Computed values

With HSE06, we obtain for vacant O site near the boundary between non-crystalline La₂O₃ and non-crystalline SiO₂ (4.0 Å from interface 2 in a-La₂O₃, coordinated by 4 La) (remark: one site in one model; a metastable level; the glass itself may hold the carrier; the defect moves or rebonds away from this site; not converged with the cell's size; a lower structure may be missing; this method missed its lab check) a defect level (+2/+1) above E_V of a-La₂O₃ of 4.71 eV, a trap level (+2/+1) below E_C of a-La₂O₃ of 0.01 eV, a defect level (+2/+1) above E_V of a-SiO₂ of 6.80 eV and a trap level (+2/+1) below E_C of a-SiO₂ of 0.67 eV.